Simulation summary

* aluminum arsenide (AlAs) (space group F-43m), struck As lattice atom, one simulation of a primary knock-on atom with 4 bonds to aluminum, 0 K cell of 144 atoms, launched with 14.3 eV roughly 3° off [111] and 68° from head-on toward a bonded neighbor, launch line passing 2.1 Å from the aluminum atom 4.2 Å ahead: r2SCAN meta-GGA (remark: not checked against measurements) total formation energy of the relaxed residual defects 5.15 eV
* ZrSSe/ZrSe$_2$ heterobilayer (ZrSSe on top, S-Zr-Se from the bottom) with the top layer slid 7/12 of the long cell diagonal from AbC CaB stacking, AbC AbC at 1/3, sites lettered bottom first, anions capitalized, common strained lattice: r2SCAN+rVV10 (remark: not checked against measurements) ΔE relative to AbC AbC stacking 27.32 meV per unit cell, interlayer spacing d (between the facing atomic planes) 3.212 Å, out-of-plane potential difference (top minus bottom, in vacuum) -107.1 mV
* the reaction Si(CH3)2(N(C(CH3)(NCH(CH3)2))(CH(CH3)2))* → Si(CH3)(N(C(CH3)(NCH(CH3)2))(CH(CH3)2))* + CH3* on Co(0001): rev-vdW-DF2 d$_{TS}$(Si-C), breaking bond 2.32 Å, magnitude of the imaginary frequency at the transition state in the rigid-slab approximation 182 1/cm, total net Bader charge of the adsorbed species in the TS geometry -0.44 e, change in forward activation energy on including zero-point energy -0.10 eV
* Rh(CH$_2$CHCH$_2$)$_3$* fragmentation step giving Rh(CH$_2$CHCH$_2$)$_2$* + CH$_2$CHCH$_2$* on an Rh(100) slab: harmonic transition-state theory on RPBE//rev-vdW-DF2 (remark: a bond is so stretched that an adsorbate may be little more than its pieces; the path may not begin at the reactant's pose; it probably has a faster way to split; the saddle is mainly another motion than the bond's breaking) log10 k$_f$(200 °C) in s⁻¹ 11.9, log10 k$_f$(300 °C) in s⁻¹ 12.0, log10 k$_f$(400 °C) in s⁻¹ 12.1